Calculated properties

Compound; Case; Method; Remark; Result
threefold-coordinated Ge with two Si and one Ge neighbours and an unpaired dangling bond, near SiO2 on relaxed Si0.5Ge0.5(001); 0.9 Å into the Si0.5Ge0.5 from interface 1, total charge -1, reaction: Ge-H + H in a bond of the channel → bare Ge + H2; HISS; "one path at one site in one model; the bonds that change differ from those named; the same calculation in HSE06 missed its lab check"; "activation energy of the forward reaction 0.58 eV; reverse barrier 0.42 eV; energy change of the reaction (products minus reactants) 0.16 eV"
a C dangling bond (backed by three Si) near the interface of SiO2 on the polar faces of 4H-SiC (model 3); 0.7 Å into the 4H-SiC from interface 2, the C face, (000-1), of 4H-SiC against SiO2, total charge +1, reaction: C-H → bare C + H in a nearby bond; HISS; "one path at one site in one model; the bonds that change differ from those named; the same calculation in HSE06 missed its lab check"; activation energy of the forward reaction 3.12 eV
Si DB backed by three O atoms near the Si(001)/SiO2 interface; 3.1 Å into the amorphous SiO2 from interface 1, total charge 0, reaction: Si-H → bare Si + H on a nearby anion; RPBE; "one path at one site in one model; the same calculation in HSE06 missed its lab check"; "activation energy of the forward reaction 3.31 eV; reverse barrier 1.02 eV; energy change of the reaction (products minus reactants) 2.29 eV"
a Si dangling bond (backed by two Si and one O) near the interface of Al2O3 on Si(001); 0.6 Å into the Si from interface 2, the lower (001) face of Si against Al2O3, total charge 0, reaction: Si-H → H in one of that atom's back bonds; RPBE; "one path at one site in one model; the same calculation in HSE06 missed its lab check"; "activation energy of the forward reaction 1.91 eV; reverse barrier 0.06 eV; energy change of the reaction (products minus reactants) 1.85 eV"
a Ge dangling bond (backed by two Ge and one Si) near the interface of SiO2 on relaxed Si0.25Ge0.75(001); 0.5 Å into the Si0.25Ge0.75 from interface 2, total charge 0, reaction: Ge-H + H2O → Ge-OH + H2; r2SCAN; "one path at one site in one model; not checked against measurements"; activation energy of the forward reaction 2.08 eV
threefold-coordinated Si atom bonded to two N and one O, close to the Si4O5N2/Si(001) interface; 1.9 Å into the amorphous Si4O5N2 from interface 1, total charge 0, reaction: Si-Cl + H2O → Si-OH + HCl; RPBE; "one path at one site in one model; more than one step, with one saddle converged; not checked against measurements"; "activation energy of the forward reaction 1.77 eV; reverse barrier 1.96 eV"
Si dangling bond back-bonded to three Si atoms near the HfO2/Si(001) interface; 0.7 Å into the Si from interface 2, the lower (001) face of Si against HfO2, total charge -1, reaction: Si-H + H in a bond of the channel → bare Si + H2; HSE06; "one path at one site in one model; only one step of a longer route, starting from an intermediate; this method missed its lab check"; activation energy of the forward reaction 0.98 eV
SiO2 on pseudomorphic Si0.75Ge0.25(110) with the in-plane lattice constant of Si; Si dangling bond (backed by three Si, a centre of the Pb family) near the interface, 0.7 Å into the Si0.75Ge0.25 from interface 2, total charge 0, reaction: Si-H → H in one of that atom's back bonds; HSE06; "one path at one site in one model; this method missed its lab check"; activation energy of the forward reaction 1.99 eV